DFT results

Task: estimate the LAK on r2SCAN geometries result for an H atom (neighbours In at 1.83 Å (which has 5 O), Zn at 2.01 Å (4 O); nearest O at 2.55 and 2.61 Å) at interstitial H (charge -1; as H on metal; nearest metals In at 1.8 Å, Zn at 2.0 Å, Zn at 2.4 Å, Zn at 2.5 Å and In at 3.2 Å) in reduced-density amorphous InGaZnO4 (ρ = 5.24 g cm⁻³) (remark: such values missed their lab check, which had only other elements; a learned potential made the glass; usually not the lowest form at this charge).
Answer: NQCC C_Q for ²H 0.038 MHz and quadrupolar asymmetry 0.51